Calculated properties

compound	space group	functional	result
Sc3Ir4Sn	R-3m	r2SCAN	real part of the dielectric function at 633 nm 0.32; absorptive part ε_2 of the complex permittivity for 633 nm light 15
orthorhombic Bi3NF6	Pbcm, orthorhombic	r2SCAN	principal component of the electric field gradient at the nitrogen site 0.50 ×10²¹ V/m²; electric field gradient asymmetry η at the nitrogen nucleus 0.71; unsigned quadrupole coupling constant (QCC) of N 0.245 MHz; N NQR frequency ν_NQR (highest line) 0.227 MHz
tetragonal MgMoPd6	P4/mmm, tetragonal	r2SCAN	worst-axis ρ_0λ 214 ×10⁻¹⁶ Ω m²
tetragonal Ti8Rh3Pd	P4/mmm, tetragonal	r2SCAN	shear modulus 80.9 GPa; elastic modulus 209 GPa; Poisson's ratio (μ) 0.29; crystal density 7.18 g/cm^3; bulk modulus B 167 GPa; universal elastic anisotropy (A_U) 0.28
trigonal LiAgTcF6	P-31c, trigonal	r2SCAN	average Bader volume per Li atom 3.0 Å^3; average Bader volume per Ag atom 20.1 Å^3; average Bader volume per Tc atom 10.6 Å^3; average Bader volume per F atom 14.9 Å^3
monoclinic Zr2Co2Si	C2/c, monoclinic	r2SCAN	elastic stiffness constant C46 18.4 GPa
tetragonal Ba2RhAuN	P4/mmm, tetragonal	r2SCAN+rVV10	elastic stiffness constant C11 109 GPa; elastic stiffness constant C12 29.1 GPa; elastic stiffness constant C13 33.0 GPa; elastic stiffness constant C33 260 GPa; elastic stiffness constant C44 19.2 GPa; elastic stiffness constant C66 18.2 GPa
rhombohedral KYTe2	R-3m, rhombohedral	r2SCAN+rVV10	∂E_g/∂p -78.0 meV/GPa; calculated derivative of the band gap with respect to ln V 2.49 eV; calculated direct-gap volume deformation potential a_V 0.48 eV; bulk modulus B 31.9 GPa
trigonal KTlReCl6	P-31c, trigonal	HSE06	calculated E_g^dir 3.02 eV
Rb2Sr2NpO6	C2/m	HSE06	calculated E_g^dir 4.34 eV
monoclinic cesium superoxide (CsO2)	C2/m, monoclinic	r2SCAN shifted to the HSE06 gap	refractive index n (λ → ∞) 1.70; ε_∞ 2.89; refractive index at 589 nm 1.99; Δn(λ → ∞) 0.318; birefringence Δn at 589 nm 0.601; photon energy at which the direct absorption coefficient reaches 1 μm⁻¹ 2.49 eV
orthorhombic Ti2NiB2	Cmmm, orthorhombic	r2SCAN	interband contribution to ε_2 at 3 eV 17; interband contribution to ε_2 at 5 eV 10
tetragonal Ru2TiAl	P4/mmm, tetragonal	r2SCAN	average Bader charge of Ru -1.70 e; average Bader charge of Ti 1.46 e; average Bader charge of Al 1.94 e
ZrRe2	P63/mmc	r2SCAN	DOS at the Fermi level 0.76 per eV per atom
tetragonal ordered HgTe0.5S0.5	P-4m2, tetragonal	r2SCAN+rVV10	principal component of the electric field gradient at the tellurium site 10.2 ×10²¹ V/m²; electric field gradient asymmetry η at the tellurium nucleus 0.00; principal component of the electric field gradient at the sulfur site -3.58 ×10²¹ V/m²; electric field gradient asymmetry η at the sulfur nucleus 0.00; unsigned quadrupole coupling constant (QCC) of S 6.01 MHz; S NQR frequency ν_NQR (highest line) 3.00 MHz
orthorhombic CaNiIn4	Pmma, orthorhombic	r2SCAN	R at λ = 450 nm 65 %; R at λ = 550 nm 64 %; R at λ = 633 nm 69 %; R at λ = 650 nm 70 %
monoclinic C7H10F6O4	C2/c, monoclinic	r2SCAN+rVV10	ΔE_hull 259 meV per atom; energy of cohesion 4.38 eV atom⁻¹; crystal density 1.84 g/cm^3
hexagonal VCrIr6	P-6m2, hexagonal	r2SCAN with spin–orbit coupling	local orbital moment on Cr for spin quantisation along the c axis 0.084 μ_B; orbital moment of Cr for a-axis magnetisation 0.069 μ_B
La2PdO4	Cmce	r2SCAN shifted to the HSE06 gap	calculated optical absorption onset relative to E_g 0.65 eV; photon energy at which the direct absorption coefficient reaches 10 μm⁻¹ 2.05 eV; ideal PCE at 0.5 μm absorber thickness (direct transitions only) 15.2 %
hexagonal Hf6ZnIn2	P-62m, hexagonal	r2SCAN	principal component of the electric field gradient at the zinc site 3.04 ×10²¹ V/m²; electric field gradient asymmetry η at the zinc nucleus 0.00; unsigned quadrupole coupling constant (QCC) of Zn 8.97 MHz; Zn NQR frequency ν_NQR (highest line) 2.69 MHz; principal component of the electric field gradient at the indium site 17.7 ×10²¹ V/m²; electric field gradient asymmetry η at the indium nucleus 0.00
triclinic C20H20CuN10O8	P-1, triclinic	r2SCAN+rVV10	3d orbital population per Cu atom (occupied states) 9.2; band center ε_3d − E_VBM of occupied Cu states -2.57 eV; 2p orbital population per C atom (occupied states) 2.7; band center ε_2p − E_VBM of occupied C states -5.05 eV; 2p orbital population per O atom (occupied states) 4.6; band center ε_2p − E_VBM of occupied O states -4.02 eV
Cr2ZrTaO8	Cmmm	r2SCAN+U	CIE L* 46; CIELAB a* (+ red, − green) -1; b* -6; chroma in the CIE L*a*b* colour space 6
rhombohedral Ag3MnF8	R-3, rhombohedral	r2SCAN+U	B_0 66 GPa
monoclinic ordered YHf0.5Zr0.5N2	P2/m, monoclinic	r2SCAN	elastic stiffness constant C11 424 GPa; elastic stiffness constant C12 108 GPa; elastic stiffness constant C13 122 GPa; elastic stiffness constant C22 426 GPa; elastic stiffness constant C23 122 GPa; elastic stiffness constant C33 422 GPa
orthorhombic SrLa2Se4	Cmcm, orthorhombic	r2SCAN+rVV10	average Bader charge of Sr 1.55 e; average Bader charge of La 1.85 e; average Bader charge of Se -1.31 e
cubic strontium lutetium oxide (SrLu2O4)	Fd-3m, cubic	r2SCAN shifted to the HSE06 gap	photon energy at which the direct absorption coefficient reaches 10 μm⁻¹ 5.96 eV; direct contribution to the absorption coefficient at 589 nm 0.00 per μm; ideal PCE at 0.5 μm absorber thickness (direct transitions only) 0.0 %
monoclinic C10H14CuIS2	C2/m, monoclinic	HSE06	calculated E_g^dir 3.29 eV; calculated electronic band gap E_g with SOC included 3.17 eV; calculated min. direct gap (incl. SOC) 3.21 eV
orthorhombic Na2InCrF8	Cmmm, orthorhombic	r2SCAN+U	principal component of the electric field gradient at the sodium site 0.72 ×10²¹ V/m²; electric field gradient asymmetry η at the sodium nucleus 0.51; unsigned quadrupole coupling constant (QCC) of Na 1.80 MHz; Na NQR frequency ν_NQR (highest line) 0.939 MHz; principal component of the electric field gradient at the indium site 15.9 ×10²¹ V/m²; electric field gradient asymmetry η at the indium nucleus 0.89
monoclinic Ba6PN2	C2/m, monoclinic	r2SCAN+rVV10	Ba–N nearest-neighbor distance 2.67 angstrom; Ba–P nearest-neighbor distance 3.08 angstrom
trigonal Y3Cu2Au	P-3m1, trigonal	r2SCAN	position of the reflectivity dip 430 nm; R at the reflectance dip 28 %
Zr2PdGa	P4/mmm	r2SCAN	4p orbital population per Ga atom (occupied states) 2.4; normalized first moment of the occupied Ga 4p projected density of states about E_F -2.60 eV
trigonal K3USi2O8	P-3m1, trigonal	r2SCAN+U shifted to the HSE06 gap	ordinary refractive index at 589 nm 1.75; index of refraction along c at a wavelength of 589 nm 1.76